Simulation summary

Crystal & Space group & Functional & Result \\
\hline
trigonal Ti2ReNi2Ga & P-3m1 & DFT-r2SCAN & volume 13.4 Å^3/atom \\
tetragonal Ta4SbSe & P4mm & DFT-r2SCAN & heat of formation -0.33 eV atom⁻¹ \\